First-principles data

crystal & space group & system & theory & result \\
\hline
cubic rhodium & Fm-3m & solute Mo on the (111) surface, substitutional Mo in the topmost Rh layer at the base of a close-packed step (type B, triangular microfacet), Mo–Mo spacing 8.0 Å along the step, unreconstructed vicinal (332) with 12.3 Å terraces & RPBE on rescaled PBEsol geometries & μ(Mo) 0.0 Bohr magnetons \\
hexagonal hafnium diboride & P6/mmm & vacancy-assisted molybdenum migration, substitutional on the Hf site, paired with V_Hf & PBEsol on r²SCAN geometries & μ(Mo) at the transition state 0.11 Bohr magnetons \\